Calculated properties

According to r2SCAN+U, PbCrF5 in C2/c has a VB1–VB2 splitting in the spin channel of the VBM of 0.03 eV.
According to r2SCAN, RbPuF5 in C2/c has a VB1–VB2 splitting in the spin channel of the VBM of 0.00 eV and an absolute energy difference between the majority- and minority-spin VBMs of 2.64 eV.
At the r2SCAN+rVV10 level, PuInCaCl₆ in P3̄1c, No. 163 shows a VB1–VB2 splitting in the spin channel of the VBM of 0.00 eV and an absolute energy difference between the majority- and minority-spin VBMs of 0.72 eV.
At the r2SCAN level, IrSrSiO₆ in P312, No. 149 shows a VB1–VB2 splitting in the spin channel of the VBM of 0.16 eV.
According to r2SCAN+U, Li₃FeVP₂O₁₀H₂ in P1, No. 1 has a VB1–VB2 splitting in the spin channel of the VBM of 0.52 eV.
According to r2SCAN, BiRu2O6 in P-31m has a VB1–VB2 splitting in the spin channel of the VBM of 0.19 eV.
According to r2SCAN+U+rVV10, Al₂MnI₆Cl₂ in C2/m, No. 12 has a VB1–VB2 splitting in the spin channel of the VBM of 0.06 eV.
According to r2SCAN, Nd3MnAlS7 in P63 has a VB1–VB2 splitting in the spin channel of the VBM of 0.00 eV.
At the r2SCAN level, K2Cu(SeO4)2·6H2O in P21/c shows a VB1–VB2 splitting in the spin channel of the VBM of 0.00 eV and an absolute energy difference between the majority- and minority-spin VBMs of 0.67 eV.
According to r2SCAN+rVV10, OsTlBr₆ in C2/c, No. 15 has a VB1–VB2 splitting in the spin channel of the VBM of 0.00 eV.
According to r2SCAN+rVV10, K3NpBr6 in P21/c has a VB1–VB2 splitting in the spin channel of the VBM of 0.00 eV and an absolute energy difference between the majority- and minority-spin VBMs of 2.21 eV.
According to r2SCAN+rVV10, Ba2ScPuS6 in P21/c has a VB1–VB2 splitting in the spin channel of the VBM of 0.00 eV.
At the r2SCAN+U level, KMn(CO3)(PO4) in P21 shows a VB1–VB2 splitting in the spin channel of the VBM of 0.06 eV.
According to r2SCAN+rVV10, Li2PuSnBr8 in P-1 has a VB1–VB2 splitting in the spin channel of the VBM of 0.11 eV.
At the r2SCAN level, Fr₂KCmF₆ in I4/m, No. 87 shows a VB1–VB2 splitting in the spin channel of the VBM of 0.00 eV and an absolute energy difference between the majority- and minority-spin VBMs of 2.71 eV.
At the r2SCAN+U level, VInLiCl₆ in P3̄1c, No. 163 shows a VB1–VB2 splitting in the spin channel of the VBM of 0.00 eV.